Calculated properties

Within r2SCAN, hexagonal Ca7H12I2 (space group P-6) is found to have a m*_DOS (electrons) of 5.0 m_e, a conduction-band effective DOS at 300 K of 2.8e+20 cm^-3, a spacing of the two lowest CBs of 0.03 eV, an effective mass (holes) of 1.9 m_e, a valence band DOS mass of 3.5 m_e and a N_V (300 K) of 1.6e+20 cm^-3.

orthorhombic Mg3WN4 (magnesium tungsten nitride) (space group Pmn21) was studied in r2SCAN, where its m*_DOS (electrons) equals 9.0 m_e, its conduction-band effective DOS at 300 K equals 6.8e+20 cm^-3, its spacing of the two lowest CBs equals 0.00 eV, its effective mass (holes) equals 2.2 m_e, its valence band DOS mass equals 4.3 m_e and its N_V (300 K) equals 2.3e+20 cm^-3.

Within r2SCAN+rVV10, C14H15N3O4S (space group P-1) is found to have a m*_DOS (electrons) of 12 m_e, a conduction-band effective DOS at 300 K of 9.9e+20 cm^-3, a spacing of the two lowest CBs of 0.00 eV, an effective mass (holes) of 30 m_e, a valence band DOS mass of 13 m_e and a N_V (300 K) of 1.2e+21 cm^-3.

monoclinic Tl3NdPm2Te6 (thallium neodymium promethium telluride) (space group C2/m) was studied in r2SCAN+rVV10, where its m*_DOS (electrons) equals 2.1 m_e, its conduction-band effective DOS at 300 K equals 7.9e+19 cm^-3, its spacing of the two lowest CBs equals 0.25 eV, its effective mass (holes) equals 0.22 m_e, its valence band DOS mass equals 0.21 m_e and its N_V (300 K) equals 2.5e+18 cm^-3.